DFT results

LAK gives PbCr2GeO6 (P4mm) (on the lattice of PbTi2GeO6) a calculated energy gap of 0.00 eV. PBE predicts that 4H-Ge ((0001) plane strained biaxially by +2.4%, remaining dimensions unchanged) (remark: without LO-TO splitting) has a highest Γ-point phonon frequency of 273 cm⁻¹. In the lab, unstrained Ge (diamond, Fd-3m) shows a highest zone-centre phonon of 300.7 cm⁻¹ (single crystal, 298 K, Raman scattering).